Calculated properties

formula  system  method  remark  dissociation energy at 0 K [eV]
the gas-phase dissociation GeCl2(NCMe)⁺ → GeCl(NCMe)⁺ + Cl  NCMe: acetonitrile  ωB97M-V//ωB97X-D3(BJ)  not checked against measurements  1.60